First-principles data

Ca2 N1 Sr1 (R-3m) by r²SCAN+rVV10 -> PDOS(E_F) of strontium 4d orbitals per eV per atom of Sr 1.48, PDOS(E_F) of calcium 3d orbitals per eV per atom of Ca 0.15, PDOS(E_F) of nitrogen 2p orbitals per eV per atom of N 0.10
La3RuAl3Ge2 (P-62m) by r²SCAN -> Al 3p electron count per atom (filled states) 2.0, occupied Al 3p band center relative to the Fermi level -2.88 eV, Ge 4s electron count per atom (filled states) 1.3, occupied Ge 4s band center relative to the Fermi level -8.31 eV, Ge 4p electron count per atom (filled states) 2.9, occupied Ge 4p band center relative to the Fermi level -2.16 eV
Sc2Ir (Fd-3m) by r²SCAN -> B_0 123 GPa
LuCmV2O8 (I-4m2) by r²SCAN -> absolute local spin moment on curium including SOC 6.20 Bohr magnetons, net μ_spin (SOC) 6.83 μB per formula unit
Cl3 Pm1 Tm1 (C2/m) by r²SCAN+rVV10 -> minimum Tm–Cl interatomic distance 2.70 Å, minimum Pm–Cl interatomic distance 2.75 Å
Ag1 Cs1 Rb1 Sb1 (Ama2) by r²SCAN+rVV10 -> ⟨q_Bader⟩(Cs) 0.68 e, ⟨q_Bader⟩(Rb) 0.74 e, ⟨q_Bader⟩(Ag) -0.34 e, ⟨q_Bader⟩(Sb) -1.07 e
Bi1 I1 Li2 O6 (R-3) by r²SCAN -> minimum I–O interatomic distance 1.88 Å, minimum Li–O interatomic distance 1.95 Å, minimum Bi–O interatomic distance 2.36 Å
Br1 O2 Sb1 V1 (P21/m) by r²SCAN+U -> energy above hull (E_hull) 196 meV/atom, ρ 5.30 g/cm3, E_form (SOC) -1.496 eV/atom
Cu1 S4 Sc5 (C2/m) by r²SCAN -> electronic density of states at the Fermi level N(E_F) 0.41 per eV per atom
Ag2 Hf1 Na2 Se4 (C2/m) by r²SCAN -> calculated E_g^dir (with SOC) 0.65 eV
RhPdAl4 (C2/m) by r²SCAN -> ε_1 at 633 nm 7.2, absorptive part ε_2 of the complex permittivity for 633 nm light 22
Ba1 Co1 N3 (Cmcm) by r²SCAN -> ⟨q_Bader⟩(Ba) 1.48 e, ⟨q_Bader⟩(Co) 0.98 e, ⟨q_Bader⟩(N) -0.82 e
Ba3 Ge2 Pd4 (C2/m) by r²SCAN -> minimum Pd–Ge interatomic distance 2.55 Å, minimum Ba–Pd interatomic distance 3.28 Å
Ge3 Ni4 Y2 Zn1 (P-4m2) by r²SCAN -> Y 4d electron count per atom (filled states) 2.2, occupied Y 4d band center relative to the Fermi level -2.63 eV, Ni 3d electron count per atom (filled states) 8.9, occupied Ni 3d band center relative to the Fermi level -2.00 eV, Zn 3d electron count per atom (filled states) 9.9, occupied Zn 3d band center relative to the Fermi level -7.39 eV
Au1 Ca4 In1 N2 (Amm2) by r²SCAN -> intensity reflection coefficient at 450 nm 40 %, intensity reflection coefficient at 550 nm 35 %, intensity reflection coefficient at 633 nm 37 %, intensity reflection coefficient at 650 nm 38 %
Ba6InSi2 (Immm) by r²SCAN -> atomic volume 42.7 Å3/atom
Au1 Pb4 Rb3 (Pmmn) by r²SCAN -> C11 24.5 GPa, C12 8.2 GPa, C13 8.2 GPa, C22 18.6 GPa, C23 6.2 GPa, C33 49.3 GPa
CaBr2·4H2O (P-1) by r²SCAN+rVV10 shifted to the HSE06 gap -> direct absorption onset at α = 1 μm⁻¹ 5.88 eV, calculated energy difference ΔE (absorption onset minus band gap) 0.09 eV, direct absorption onset at α = 10 μm⁻¹ 6.81 eV, direct absorption coefficient at 589 nm 0.00 per μm, η_max of an ideal 0.5 μm thick solar cell (direct transitions only) 0.0 %
Ni1 O6 Se1 Zn2 (C2/c) by r²SCAN+U shifted to the HSE06 gap -> static index of refraction (electronic only) 2.00, clamped-ion dielectric permittivity ε(∞) 4.00, RI at 589 nm 2.05, long-wavelength Δn 0.042, birefringence at a wavelength of 589 nm 0.040, direct absorption onset at α = 1 μm⁻¹ 3.40 eV
Cl6 Mn1 Pb1 V1 (P-31c) by r²SCAN+U+rVV10 -> separation of the two highest valence bands in the VBM spin channel 0.00 eV
Nb (Fddd) by r²SCAN -> PDOS(E_F) of niobium 4d orbitals per eV per atom of Nb 0.94
HfTe2S6 (C2/m) by r²SCAN+rVV10 -> m_e* 0.43 m_0
O8 Ti1 Zn4 Zr1 (C2/m) by r²SCAN -> C11 265 GPa, C12 126 GPa, C13 121 GPa, C22 244 GPa, C23 109 GPa, C33 302 GPa
sulvanite Cu3NbTe4 (P-43m) by r²SCAN+rVV10 -> slope of E_g versus pressure -32.7 meV/GPa, calculated ∂E_g/∂(ln V) 1.25 eV, calculated derivative of the smallest direct gap with respect to ln V 0.38 eV, bulk modulus 38.2 GPa